## Pt3SeSBr2 [Imm2]
hybrid DFT (HSE06) results
calculated minimum direct band gap: 1.98 eV